rhombohedral Sc2YAlO6 (R3) | MACE-MPA-0 (machine-learned potential) | bulk elastic modulus 157 GPa
YRe2SiC (Cmcm), +1.2% shear strain between [010] and [001] | GGA-PBE | DOS within ~0.2 eV of EF 0.419 states/eV per atom
rhombohedral ordered PbSe0.25Te0.75 (R-3m), ε_[11-20] = -3%, uniaxial | PET-MAD-S 1.6 (machine-learned potential) | strain energy per atom 3.573 meV atom⁻¹ | σ_uniaxial (tensile > 0) -1.107 GPa
monoclinic TaVS5 (Pm), external pressure of 5 GPa | PET-OMat-S (machine-learned potential) | mean atomic volume 19 Å³/atom
tetragonal Ba2Mn3As2O2 (I-4m2), -3% [110] uniaxial strain, lateral dimensions fixed | HSE | calculated electronic band gap 0.0 eV
monoclinic ordered Mg0.25Cd0.125Zn0.625O (Cm), under biaxial strain of -1% in the (001) plane | DFT-LDA | me* 0.21 m0
monoclinic KLaSiS4 (P2_1/m), ε_[100] = -0.5%, uniaxial | MACE-MPA-0 (machine-learned potential) | mean atomic volume 27 Å³/atom
cubic TiSiO4 (F-43m) | LAK | formation enthalpy -3.1 eV per atom
monoclinic Ni2Cu3Al (Pm), under biaxial strain of +1.2% in the (001) plane | GGA-PBE | calculated electronic band gap 0.0 eV
tetragonal Ni (I4/mmm) | r²SCAN+rVV10 | net magnetization 0.7 μB per atom [lab value: Ni (Fm-3m): saturation moment per atom = 0.6 μB (bulk value)]
trigonal PtVCSn (P3m1), external pressure of 12 GPa | RPBE | DOS within ~0.2 eV of EF 0.598 states/eV per atom
trigonal WTiS3Se (P3m1) | r²SCAN | DOS within ~0.2 eV of EF 0.262 states/eV per atom
hexagonal Y5Si3C (P6_3/mcm), ε_[1-100] = +3.6%, uniaxial | GGA-PBE | calculated electronic band gap 0.0 eV
orthorhombic LaAlLu2O6 (Amm2) | CHGNet 0.3.0 (machine-learned potential) | bulk elastic modulus 146 GPa
hexagonal-diamond Ge (P6_3/mmc), shear strain of +3% between the [1-100] and [0001] directions | HSE (remark: doubtful: the step to a band edge, which was taken from another method's bands, may not hold here) | calculated electronic band gap 0.0 eV
monoclinic GeC3Si6 (Cm), under biaxial strain of +1% in the (001) plane | GGA-PBEsol | lattice constant a 11.50 angstrom | cell parameter along the b axis 3.367 angstrom | cell parameter along the c axis 8.438 angstrom | crystallographic density Dx 3.222 g/cm^3 | mean nearest-neighbour distance 1.905 angstrom | min. C–1NN distance 1.585 angstrom